Q: What does r2SCAN give for Cu3Au-type Mg$_3$In?
A: The formation enthalpy is -0.11 eV per atom.

Q: What does r2SCAN give for tetragonal Ba$_2$Ag$_3$InSn$_4$ (space group P-4m2)?
A: The imaginary part of the interband dielectric function at 0.5 eV is 46, the imaginary part of the interband dielectric function at 0.75 eV is 22, the imaginary part of the interband dielectric function at 1 eV is 15, the imaginary part of the interband dielectric function at 1.25 eV is 11, the imaginary part of the interband dielectric function at 1.5 eV is 14 and the imaginary part of the interband dielectric function at 2 eV is 17.

Task: estimate the r²SCAN+rVV10 shifted to the HSE06 gap result for monoclinic MgPaBr$_6$ (space group C2/m).
Answer: refractive index for 589 nm light polarised parallel to the b-axis 1.83, refractive index at 589 nm at 49° to the c axis 1.88 and refractive index at 589 nm for light polarized at 31° to a 1.89

Task: estimate the r²SCAN+U+rVV10 result for trigonal CoPaI$_6$ (space group P-31m).
Answer: nearest-neighbour Co–I distance 2.85 angstrom and nearest-neighbour Pa–I distance 2.94 angstrom

Q: What does r²SCAN+rVV10 give for PdBiSb (space group P4/nmm)?
A: The nearest-neighbour Pd–Sb distance is 2.80 angstrom and the nearest-neighbour Pd–Bi distance is 2.98 angstrom.

Task: estimate the r2SCAN result for monoclinic Ag$_2$Nb$_4$O$_{11}$ (space group Cc).
Answer: linear pressure coefficient of E$_g$ -3.5 meV/GPa, theoretical V(dE_g/dV) 0.49 eV, theoretical derivative of the smallest direct gap with respect to ln V 0.18 eV and modulus of hydrostatic compression 139 GPa

Q: What does r²SCAN+rVV10 give for orthorhombic CsDyMgTe$_3$ (space group Cmcm)?
A: The electron density-of-states effective mass is 0.72 m0, the effective conduction band density of states (300 K) is 1.5e+19 cm^-3, the energy separation to the next conduction band is 0.21 eV, the hole eff. mass is 0.57 m0, the m$_{dh}$* is 0.90 m0 and the VB effective density of states at room temperature is 2.1e+19 cm^-3.

Task: estimate the r2SCAN result for tetragonal YPdIn$_6$ (space group P4/mmm).
Answer: R(450 nm) 70 %, R(550 nm) 67 %, R(633 nm) 66 % and R(650 nm) 65 %

Task: estimate the r2SCAN result for Sn-119 Moessbauer spectrometry of tetragonal CaLaSn$_6$ (space group P4/mmm).
Answer: mean isomer shift δ with respect to CaSnO$_3$ or SnO$_2$ 2.53 mm/s

Q: What does r2SCAN give for tetragonal BaYMg$_2$ (space group P4/mmm)?
A: The density of states at the Fermi level is 0.86 per eV per atom.

Q: What does r2SCAN give for trigonal Y$_2$PdPt$_3$Ga$_2$ (space group P3m1)?
A: The formation enthalpy is -1.09 eV per atom.

Q: What does r2SCAN give for Cs2NaAuF6 (space group I4/mmm)?
A: The linear pressure coefficient of E$_g$ is -61.5 meV/GPa, the theoretical V(dE_g/dV) is 1.89 eV, the theoretical derivative of the smallest direct gap with respect to ln V is 1.81 eV and the modulus of hydrostatic compression is 30.8 GPa.